First-principles data

With r2SCAN, we obtain for BaSr8In2 (space group C2/m) a formation energy from the elements of -0.20 eV per atom. Calculations on Zr3Zn3Ga2 (space group #63) with r2SCAN yield a n(Ga 4p) per atom summed over filled states of 3.0 and a Ga 4p-band center vs. EF (occupied states) of -2.61 eV. With HSE06, we obtain for C9H10F6O5 (space group #4) a calculated smallest valence-to-conduction band separation at the same k-point of 6.68 eV and a calculated fundamental gap including spin–orbit effects of 6.60 eV. With r2SCAN+rVV10, we obtain for Cs3Bi7Se12 (space group Cm) a formation energy from the elements of -0.72 eV per atom. With r2SCAN, we obtain for IrCu3Zn (space group #11) a color coordinate L* of 81, a redness (a*) of 0.00, a CIELAB b* (+ yellow, − blue) of 1 and a CIE 1976 a,b chroma of 1. Calculations on Y4CTe (space group #15) with r2SCAN yield an Y–C nearest-neighbor distance of 2.42 Å and an Y–Te nearest-neighbor distance of 3.03 Å. With r2SCAN, we obtain for Ru3PtAl4 (space group #166) a n(Ru 4d) per atom summed over filled states of 7.7, a Ru 4d-band center vs. EF (occupied states) of -2.14 eV, a n(Pt 5d) per atom summed over filled states of 9.0, a Pt 5d-band center vs. EF (occupied states) of -4.24 eV, a n(Al 3p) per atom summed over filled states of 2.0 and an Al 3p-band center vs. EF (occupied states) of -4.06 eV. Calculations on Ba2CuGaS4 (space group #11) with r2SCAN shifted to the HSE06 gap yield a RI (long-wavelength limit) of 2.37, an optical dielectric constant of 5.60, a real part of the complex refractive index at 589 nm of 2.52, a birefringence in the long-wavelength limit of 0.069, a 589 nm birefringence of 0.077 and a lowest photon energy with direct absorption coefficient α_dir ≥ 1 μm⁻¹ of 2.88 eV.